First-principles data

At the r2SCAN level, CaAu [Cmcm] shows a calculated band gap of 0.00 eV.

According to PBEsol, for the best-conducting or the mean polarisation, LuZnSi [P-6m2] (wavelength: 633, thickness: 10) has an energy of the lowest plasmon for the best-conducting or the mean polarisation of 15.22 eV and a photon energy at which transitions between bands give an ε2 of 1 for the best-conducting or the mean polarisation of 0.69 eV.